compound  symmetry  functional  result
TaW2Al6  C222  LDA  atomic volume 15 Å³ per atom
In2S2Se  R-3m  HSE06+D3  calculated VBM–CBM gap 1.2 eV